DFT results

Mg₄SSe₃(112̄0) surface (R3m), 10.3-Å-thick slab
functional: HSE06
ionization potential: 6.84 eV

ZrTiSi₄ (Amm2), Sb_{Si} (site 4 of 4), substitution level 1/20
functional: GGA-PBEsol
density of states within about 0.4 eV of the Fermi level: 0.321 states/eV per atom